Calculated properties

compound & symmetry & functional & result \\
\hline
Co$_{2}$Fe$_{7}$ & P$\bar{3}$m1, trigonal & r2SCAN & ħω_p (intraband, unscreened) 6.05 eV; lowest of the three principal unscreened plasma energies 5.91 eV; lowest-energy plasmon 7.04 eV; negative of the ratio of the real to the imaginary part of the permittivity at 633 nm 0.08; solar absorptivity of the opaque material 38 %; visible light transmission (VLT) through a 10 nm film 22 % \\
GaPt$_{3}$Sr$_{2}$Zn$_{4}$ & P$\bar{4}$m2, tetragonal & r2SCAN & strontium 4d density of states at the Fermi energy per eV per strontium atom 0.38; platinum 5d density of states at the Fermi energy per eV per platinum atom 0.24; zinc 3d density of states at the Fermi energy per eV per zinc atom 0.012; gallium 4s density of states at the Fermi energy per eV per gallium atom 0.076; gallium 4p density of states at the Fermi energy per eV per gallium atom 0.83 \\